[r2SCAN molecular dynamics] monolayer of MoS2 with S replaced by Cl at 2.9 per nm², recoil ejection of MoCl2 from the surface, outward-normal kick to the whole MoCl2 group incl. shared ligands, 4 Mo-S and 4 Cl-Mo bonds to the surface, Mo 1.90 Å below the highest atom, 1.40 nm² cell, 0 K, one trajectory, 13.12 eV recoil: force pulling the MoCl2 fragment back toward the surface at 159.54 fs = 0.96 eV/Å, force pulling the MoCl2 fragment back toward the surface at 199.58 fs = 0.61 eV/Å, force pulling the MoCl2 fragment back toward the surface at 242.05 fs = 0.44 eV/Å, force pulling the MoCl2 fragment back toward the surface at 297.26 fs = 0.29 eV/Å